DFT results

r2SCAN+U predicts that NiP4O11 (P21/c) has an elastic constant C11 of 77.9 GPa, an elastic constant C12 of 2.5 GPa, an elastic constant C13 of 24.0 GPa, an elastic constant C22 of 77.6 GPa, an elastic constant C23 of 21.1 GPa and an elastic constant C33 of 97.4 GPa. r2SCAN+rVV10 shifted to the HSE06 gap gives RbLuSiS4 (Pnma) a long-wavelength refractive index of 2.15, an optical permittivity ε_opt of 4.63, a n at 589 nm of 2.22, a birefringence in the long-wavelength limit of 0.064, a refractive-index anisotropy at 589 nm of 0.077 and an Abbe value of 22.